{"compound": "initially bare α-Al2O3(0001), after adsorbing 0.7 HCl per nm²", "system": "1.37 nm² cell", "method": "r2SCAN+rVV10", "shift of the vacuum level from the unmodified surface (against the potential deep in the slab) [eV]": 0.66}
{"compound": "initially bare Si(100), with buckled dimers (p(2×2)), after adsorbing 6.8 Cl per nm²", "system": "1.18 nm² cell", "method": "RPBE//r2SCAN+rVV10", "remark": "r2SCAN+rVV10 missed its lab check on level shifts", "shift of the vacuum level from the unmodified surface (against the potential deep in the slab) [eV]": 0.68}
{"compound": "initially bare rutile TiO2(110), after adsorbing 2.6 HF per nm²", "system": "1.15 nm² cell", "method": "HSE06//r2SCAN+rVV10", "remark": "a rebuilt layer, which a real surface needn't reach; sensitive to the slab's thickness", "shift of the vacuum level from the unmodified surface (against the potential deep in the slab) [eV]": 0.10}
{"compound": "initially bare monoclinic HfO2(-111), after adsorbing 5.3 HF per nm²", "system": "1.31 nm² cell", "method": "r2SCAN+rVV10", "remark": "a rebuilt layer, which a real surface needn't reach", "shift of the vacuum level from the unmodified surface (against the potential deep in the slab) [eV]": -0.04}